Within r²SCAN, Sr2PrSbO6 (P2_1/c) (temp. 600 K) is found to have a phonon frequency at which cumulative κ_lat reaches 50% of the total of 56 cm⁻¹ and a phonon frequency at which cumulative κ_lat reaches 90% of the total of 267 cm⁻¹.